Computed values

Q: What does ωB97M-V/SMD//B3LYP-D4 give for the second transition state in the aqueous cleavage of the Al-O bond of AlCl2(H2O)-OAl(OH)2(H2O) (a cluster model of Al2O3) by HF2⁻ (3 further explicit waters, etchant at 1 mol/L, a path on which the metal first binds the new group; at this point: Al-F forms and H transfer)?
A: The Wiberg index of the scissile Al–O bond to the leaving group is 0.39, the IAO atomic charge at the Al centre is 1.25 e, the IAO partial charge of the leaving oxygen atom is -0.89 e and the bond order (Wiberg) of the nascent Al–F bond is 0.09.